{"formula": "AuMn₂RuSb₂", "sg": "P-4m2", "xc": "MACE-MPA-0 (machine-learned potential)", "C44 [GPa]": 28.70, "VRH Poisson's ratio": 0.372, "polycrystalline P-wave velocity [km/s]": 3.667, "polycrystalline transverse sound velocity [km/s]": 1.656, "Debye temperature from elastic wave velocities [K]": 203.2}
{"formula": "Fe4CoIn2", "sg": "R-3m", "xc": "MACE-MPA-0 (machine-learned potential)", "C44 [GPa]": 42.69, "VRH Poisson's ratio": 0.330, "polycrystalline P-wave velocity [km/s]": 4.912, "polycrystalline transverse sound velocity [km/s]": 2.473, "Debye temperature from elastic wave velocities [K]": 340.8}
{"formula": "ClF₆K", "sg": "R-3m", "xc": "PBEsol", "C44 [GPa]": -1.25}
{"formula": "LaTaSbO6", "sg": "P312", "case": "on the lattice of LaRuSbO6", "xc": "CHGNet 0.3.0 (machine-learned potential)", "C44 [GPa]": 37.31, "VRH Poisson's ratio": 0.405, "polycrystalline P-wave velocity [km/s]": 4.775, "polycrystalline transverse sound velocity [km/s]": 1.905, "Debye temperature from elastic wave velocities [K]": 265.9}
{"formula": "BiHfSc", "sg": "P4/nmm", "xc": "PET-OMAD-S (machine-learned potential)", "C44 [GPa]": 27.61, "VRH Poisson's ratio": 0.320, "polycrystalline P-wave velocity [km/s]": 3.456, "polycrystalline transverse sound velocity [km/s]": 1.778, "Debye temperature from elastic wave velocities [K]": 207.2}
{"formula": "Pd₅TaZn₄", "sg": "P4/mmm", "xc": "MACE-MPA-0 (machine-learned potential)", "C44 [GPa]": 82.06, "VRH Poisson's ratio": 0.327, "polycrystalline P-wave velocity [km/s]": 4.490, "polycrystalline transverse sound velocity [km/s]": 2.275, "Debye temperature from elastic wave velocities [K]": 308.9}
{"formula": "AgHf₂N₃", "sg": "P-3m1", "case": "on the lattice of NaHf2N3", "xc": "PBEsol", "C44 [GPa]": -56.11}
{"formula": "Zr3C2", "sg": "P4/mbm", "xc": "MACE-MPA-0 (machine-learned potential)", "C44 [GPa]": 102.2, "VRH Poisson's ratio": 0.283, "polycrystalline P-wave velocity [km/s]": 6.122, "polycrystalline transverse sound velocity [km/s]": 3.366, "Debye temperature from elastic wave velocities [K]": 467.9}
{"formula": "Co₃FeNi₃", "sg": "I4mm", "xc": "PET-OMat-S (machine-learned potential)", "C44 [GPa]": 123.3, "VRH Poisson's ratio": 0.279, "polycrystalline P-wave velocity [km/s]": 5.698, "polycrystalline transverse sound velocity [km/s]": 3.156, "Debye temperature from elastic wave velocities [K]": 472.1}
{"formula": "In₂Mg₂S₃Te₂", "sg": "P-3m1", "xc": "MACE-MPA-0+D3(BJ) (machine-learned potential)", "C44 [GPa]": 10.82, "VRH Poisson's ratio": 0.294}
{"formula": "ordered CdBe₃S₂.₅Te₁.₅", "sg": "P3m1", "xc": "PET-MAD-S 1.6 (machine-learned potential)", "C44 [GPa]": 25.83, "VRH Poisson's ratio": 0.292, "polycrystalline P-wave velocity [km/s]": 4.944, "polycrystalline transverse sound velocity [km/s]": 2.678, "Debye temperature from elastic wave velocities [K]": 328.5}
{"formula": "Ge₄LiTiZr₄", "sg": "P4/m", "xc": "SevenNet-l3i5 (machine-learned potential)", "C44 [GPa]": 63.36, "VRH Poisson's ratio": 0.306, "polycrystalline P-wave velocity [km/s]": 5.387, "polycrystalline transverse sound velocity [km/s]": 2.848, "Debye temperature from elastic wave velocities [K]": 356.2}
{"formula": "Mg₃Se₂Te₄Zn₃", "sg": "P3m1", "xc": "MACE-MPA-0 (machine-learned potential)", "C44 [GPa]": 14.64, "VRH Poisson's ratio": 0.324, "polycrystalline P-wave velocity [km/s]": 3.903, "polycrystalline transverse sound velocity [km/s]": 1.991, "Debye temperature from elastic wave velocities [K]": 214.3}
{"formula": "ordered Hg₀.₄Zn₀.₆Se", "sg": "R3m", "xc": "SevenNet-0 (machine-learned potential)", "C44 [GPa]": 12.17, "VRH Poisson's ratio": 0.364, "polycrystalline P-wave velocity [km/s]": 3.319, "polycrystalline transverse sound velocity [km/s]": 1.533, "Debye temperature from elastic wave velocities [K]": 172.8}
{"formula": "C₂TaV₂", "sg": "R-3m", "xc": "PET-MAD-S 1.6 (machine-learned potential)", "C44 [GPa]": 133.7, "VRH Poisson's ratio": 0.211, "polycrystalline P-wave velocity [km/s]": 6.984, "polycrystalline transverse sound velocity [km/s]": 4.225, "Debye temperature from elastic wave velocities [K]": 625.7}
{"formula": "As₄BeCdPb₂", "sg": "I-4", "xc": "PET-OMAD-S (machine-learned potential)", "C44 [GPa]": 28.25, "VRH Poisson's ratio": 0.323, "polycrystalline P-wave velocity [km/s]": 3.436, "polycrystalline transverse sound velocity [km/s]": 1.755, "Debye temperature from elastic wave velocities [K]": 197.7}
{"formula": "RuRh2Ga3", "sg": "P4/mmm", "xc": "MACE-MPA-0 (machine-learned potential)", "C44 [GPa]": 77.86, "VRH Poisson's ratio": 0.319, "polycrystalline P-wave velocity [km/s]": 5.368, "polycrystalline transverse sound velocity [km/s]": 2.770, "Debye temperature from elastic wave velocities [K]": 383.4}
{"formula": "GaAl3PSb3", "sg": "R3m", "xc": "PET-OMAD-S (machine-learned potential)", "C44 [GPa]": 24.91, "VRH Poisson's ratio": 0.282, "empirical Vickers hardness estimate [GPa]": 4.199, "polycrystalline P-wave velocity [km/s]": 4.646, "polycrystalline transverse sound velocity [km/s]": 2.562, "Debye temperature from elastic wave velocities [K]": 284.0}
{"formula": "CsErO₂", "sg": "R-3m", "xc": "MACE-MPA-0 (machine-learned potential)", "C44 [GPa]": 28.97, "VRH Poisson's ratio": 0.258, "polycrystalline P-wave velocity [km/s]": 4.362, "polycrystalline transverse sound velocity [km/s]": 2.491, "Debye temperature from elastic wave velocities [K]": 311.6}
{"formula": "LaMg₂Sr", "sg": "Fm-3m", "xc": "SOGGA", "C44 [GPa]": 29.99, "VRH Poisson's ratio": 0.239, "polycrystalline P-wave velocity [km/s]": 3.872, "polycrystalline transverse sound velocity [km/s]": 2.268, "Debye temperature from elastic wave velocities [K]": 235.2}
{"formula": "Al₇Bi₂PSb₄", "sg": "R3m", "xc": "PET-OMAD-S (machine-learned potential)", "C44 [GPa]": 23.45, "VRH Poisson's ratio": 0.279, "polycrystalline P-wave velocity [km/s]": 4.254, "polycrystalline transverse sound velocity [km/s]": 2.354, "Debye temperature from elastic wave velocities [K]": 255.6}
{"formula": "ordered InTe₀.₂₅Se₀.₅S₀.₂₅", "sg": "P3m1", "xc": "SevenNet-l3i5+D3(BJ) (machine-learned potential)", "C44 [GPa]": 6.40, "VRH Poisson's ratio": 0.330}
{"formula": "AlGaN₇Sc₅", "sg": "R3m", "xc": "PET-OMat-S (machine-learned potential)", "C44 [GPa]": 117.4, "VRH Poisson's ratio": 0.228, "polycrystalline P-wave velocity [km/s]": 8.972, "polycrystalline transverse sound velocity [km/s]": 5.325, "Debye temperature from elastic wave velocities [K]": 793.1}
{"formula": "MgMoF6", "sg": "P-31c", "xc": "CHGNet 0.3.0 (machine-learned potential)", "C44 [GPa]": 37.00, "VRH Poisson's ratio": 0.177, "polycrystalline P-wave velocity [km/s]": 3.862, "polycrystalline transverse sound velocity [km/s]": 2.418, "Debye temperature from elastic wave velocities [K]": 330.2}